Simulation summary

## LuYO4 (space group No. 8)
PBEsol results
ΔH_f: -3.03 eV per atom

## B4AsBi3 (space group I-42m)
r2SCAN results
volume per atom: 18.7 A^3/atom

## RuPtAl2 (space group Pmmm)
HSE06 results
remark: without LO-TO splitting
maximum zone-center phonon frequency (no LO-TO splitting): 425 cm⁻¹

## Ca2AuN (space group R3m)
HSE06 results
remark: doubtful: it includes the strain energy of another functional's geometry
ΔH_f: -0.73 eV per atom

## Mg2CoZn3 (space group No. 166)
r2SCAN results
theoretical band gap E_g: 0.00 eV

## Ag2PbBr4 (space group C2/m), +1.5% biaxial strain in the (010) plane, other dimensions held
PBEsol results
theoretical minimum vertical band gap: 2.400 eV

## NaAlSe2 (space group C2), +1.2% uniaxial strain along [010]
PBEsol results
remark: without LO-TO splitting
maximum zone-center phonon frequency (no LO-TO splitting): 436 cm⁻¹

## ordered Ba0.5Ca0.5As (space group No. 187), -2% [1-100] uniaxial strain
LDA results
volume per atom: 29.1 A^3/atom